According to rev-vdW-DF2, single-layer SnS2 stacked on polar single-layer Al2Se3 with the α-In2Se3 structure ((1×1) on (1×1), polar sheet strained to be commensurate, on flipping its out-of-plane polarisation from away to towards SnS2) (remark: not checked against measurements; rough, as the gap is nearly or fully closed) has a change in the electrostatic potential step ΔV (vacuum above minus vacuum below) of 2.845 V, a change in valence band offset (SnS2 VBM minus polar-layer VBM) of -1.062 eV, a Δ[E_CBM(SnS2) − E_CBM(polar layer)] of -1.129 eV and a Δ[⟨φ⟩(SnS2 atoms) − ⟨φ⟩(polar-layer atoms)] of 1.093 V.